YNi2B2C (yttrium nickel borocarbide) (I4/mmm, No. 139), (112) face, B termination above YNi2C by DFT (r2SCAN) => isotropic part of the surface stress tensor (positive for tension) 1.9 N/m
Sn2WO5 (P21/c), (010) surface, ending in O over Sn, from the bulk band edges by hybrid DFT (HSE06) => E_vac − E_VBM 6.5 eV
4H-carborundum (P63mc, No. 186), (P_C–Ti_Si) defect complex by hybrid DFT (HSE06) (remark: shallow levels aren't counted) => highest charge state in which the defect is stable 1 e, most negative thermodynamically stable charge state 0 e
SnBS3 (P21/c, No. 14) by r2SCAN+rVV10 => depth of the monolayer conduction band minimum below the vacuum level 3.56 eV, monolayer thickness excluding van der Waals radii 2.82 Å, basal spacing of the crystal 5.37 Å, shortest interatomic distance between layers 3.54 Å
YbOs2Si2 (I4/mmm), (103) surface, ending in Os over Si by DFT (r2SCAN) => m_loc of the uppermost Yb sites 0.28 μ_B
monoclinic ZrO2 (P21/c), Mg on Zr's site next to Nb on Zr's site by hybrid DFT (HSE06) => complex binding energy (EF at midgap, > 0 is attractive) 0.55 eV, complex binding energy (EF at the CBM, > 0 is attractive) -0.30 eV, complex binding energy (neutral defects, > 0 is attractive) 2.48 eV
zincblende zinc(II) selenide, (Al_Zn–N_Se) defect complex by hybrid DFT (HSE06) => complex binding energy (Al_Zn (q = +1) + N_Se (q = -1) ⇌ (Al_Zn–N_Se) (q = 0), > 0 is attractive) 1.01 eV
(101)-oriented Sc6Ga2CO surface (P4/mmm, No. 123), ScO (out of Sc2O) termination above ScGa and, on the other side, Sc (out of Sc2O) termination above ScGa by DFT (r2SCAN) => mean surface energy γ 1.65 J m-2, isotropic part of the mean tensile surface stress 1.3 N/m
hafnon (hafnium orthosilicate), (La_Hf–P_Si) defect complex by PBE0 => complex binding energy (La_Hf (q = 0) + P_Si (q = +1) ⇌ (La_Hf–P_Si) (q = +1), > 0 is attractive) 0.04 eV, complex binding energy (La_Hf (q = -1) + P_Si (q = +1) ⇌ (La_Hf–P_Si) (q = 0), > 0 is attractive) 0.52 eV, complex binding energy (La_Hf (q = -1) + P_Si (q = -1) ⇌ (La_Hf–P_Si) (q = -2), > 0 is attractive) 0.12 eV
(11-21)-oriented NdAuIn surface (P-62m, No. 189), half a plane of AuIn termination above Nd by DFT (r2SCAN) => E_vac − EF 3.7 eV
(110)-oriented AgZn2AlSe4 surface (I-42m, No. 121), Se termination above 2 Zn, from the bulk band edges by DFT (r2SCAN) => E_vac − E_VBM 6.0 eV
Cu2Cd0.25Fe0.75GeSe4 (I-42m, No. 121), random solid solution by DFT (r2SCAN) => volume 22 Å³/atom